Computed values

| compound | space group | system | method | remark | result |
|---|---|---|---|---|---|
| bare α-Al2O3 (0001) substrate | - | surface Al atom (bonded to 3 O, and to F of the adsorbate; 0.3 Å above the adsorbate-free surface's top heavy atom; one of 2 alike) beside the adsorbed product of the step MoF6 → MoF5* + F*, at a coverage of 0.73/nm² | HSE06 ΔSCF on r2SCAN+rVV10 geometries | its lab check passed, but had no case like this; the product may have lower forms | ΔBE(Al 2p3/2) vs. the substrate peak 0.55 eV |
| Ir(111), with a quarter layer of O in fcc hollows (2×2) | - | C atom (bonded to 3 H and C) of intact adsorbed BuSH, coverage 0.98 per nm² | RPBE ΔSCF on r2SCAN+rVV10 geometries | not checked against measurements | core-level C 1s binding-energy shift (relative to C bonded to 3 H and C in gaseous BuSH, after adding the adsorbate-free surface's work function) -0.91 eV |
| elemental silicon | - | oxygen interstitial paired with a substitutional sulfur dopant, charge +1, spin 1/2, about C1 symmetry, nucleus: O with 2 Si at 1.60 to 1.64 Å, part of the defect, 3.88 Å from the atom with the most spin | DD-PBE0 on HSE06 geometries | - | isotropic ¹⁷O HFCC -0.51 MHz; ¹⁷O anisotropic hfi parameter (A∥ − a)/2 -0.56 MHz; nuclear quadrupole coupling constant of ¹⁷O -5.02 MHz; Voronoi spin population of the atom 0.005 electrons |
| gas-phase silylation Ru(MeCp)2 + SiH4 → Ru(MeCp)(SiH3) + MeCpH | - | MeCpH: 1-methylcyclopentadiene | PW6B95-D3(BJ)//ωB97X-D3(BJ) | not checked against measurements | ΔH_rxn at 298 K 297.9 kJ mol⁻¹ |
| transformation of surface-bound Mo(NH3)F6 into surface-bound Mo(NH2)(HF)F5 on the Mo/N-terminated (001) facet of β-phase Mo2N | - | - | r2SCAN+rVV10//rev-vdW-DF2 | the same calculation in rev-vdW-DF2 missed its lab check; may include the slab's own magnetism; the program warned about an electronic state; only an estimate, as no saddle converged | activation energy (Ea) relative to the adsorbed reactant state 1.74 eV |
| clean (001) surface of C54-TiSi2 | - | reaction MoCl5 → MoCl4* + Cl* at a full inhibitor layer of acetic acid (bound by AcOH → C2H3O2* + H*; 3.2 per nm²), lateral cell area 1.57 nm², under 10 Pa of gas | transition-state theory on rev-vdW-DF2//r2SCAN+rVV10 | not checked against measurements; an unconfirmed saddle; other bonds change too; the slab has a lower form; with estimated vibrations | log10(r_net / s⁻¹) per site at 250 °C, competing reactions neglected 4.1; log10(r_net / s⁻¹) per site at 400 °C, competing reactions neglected 4.1; log10(r_net / s⁻¹) per site at 550 °C, competing reactions neglected 3.8 |
| the reaction Al(Me-amd)I* → AlI* + Me-amd* on Al-terminated θ-CuAl2(001) | - | Me-amd: N,N'-dimethylacetamidinate | r2SCAN+rVV10//rev-vdW-DF2 | the same calculation in rev-vdW-DF2 missed its lab check | activation energy (Ea) relative to the adsorbed reactant state 0.51 eV |
| fluorite CoSi2 Σ17 (1 -5 5)/(-7 -1 1) asymmetric 61.9° grain boundary doped with interstitial oxygen | - | site ranked 26 of 77 by stability with a machine-learned interatomic potential (1 = most stable), 0.99 solute atoms/nm² | LAK + Landauer transport | the same calculation in r2SCAN missed its lab check on pure metals' clean boundaries; may depend on the cell's size; may not be converged | solute-induced increase in specific grain boundary resistance 0.080 fΩ m²; areal resistance 3.16 fΩ m²; mean electron reflectance with the (1 -5 5) grain as the incident side 71.6 %; mean electron reflectance with the (-7 -1 1) grain as the incident side 71.2 %; area-normalised Landauer conductance, G/A 0.2257 ×10¹⁵ S/m² |
| gaseous AlH2(AsH3)⁻ | - | singlet, anion of: (arsine)dihydridoaluminium | ωB97X-D3(BJ) | - | zero-point vibrational energy 0.931 eV; harmonic wavenumber of the lowest-frequency vibration 64 1/cm; highest harmonic frequency ω_max 2245 1/cm |
| cubic zinc-blende Al0.75Sc0.25N with 8.33% of the cations substituted by Zn and 8.33% by Si | - | fully relaxed, single Al28Sc12Si4Zn4N48 SQS | HSE06 on r2SCAN+rVV10 geometries | not checked against measurements | E − Ewz 101.1 meV per formula unit |
| β-trisilicon tetranitride | P63/m | hydrogen interstitial paired with a nitrogen vacancy, charge -1, spin 1/2, on the N site with 3 Si at a mean 1.74 Å, about C1 symmetry, nucleus: Si with 4 N at 1.73 to 1.74 Å, 3.08 Å from the atom with the most spin | DFT-HSE06 | this charge is never the stable one | Voronoi spin population of the atom 0.015 electrons; local s-channel spin population (PAW-sphere projection) 0.005 electrons; spin-up minus spin-down p occupation in the atom's PAW sphere 0.007 electrons; d-orbital spin population in the atom's PAW sphere 0.002 electrons |
| (2×2)-O/Ru(0001) (0.25 ML, hcp hollow) | - | Ga atom (bonded to 3 C, and to O of the surface) of intact adsorbed GaMe3, at a coverage of 0.99/nm² | PBEsol ΔSCF on r2SCAN+rVV10 geometries | not checked against measurements; at best metastable, as a reacted form is lower | core-level Ga 2p3/2 binding-energy shift (relative to Ga bonded to 3 C in gaseous GaMe3, after adding the adsorbate-free surface's work function) -1.94 eV |